Simulation summary

## fourth transition state in the aqueous cleavage of the Si-O bond of Si(OH)F2-OSiH3 (a cluster model of SiO2) by water (helped by acetic acid), 3 further explicit waters, etchant at 1 mol/L, associative path; at this point: Si-O breaks
B3LYP-D4/C-PCM results
internuclear distance of the scissile Si–O bond to the leaving group: 2.218 Å
magnitude of the imaginary wavenumber: 131 1/cm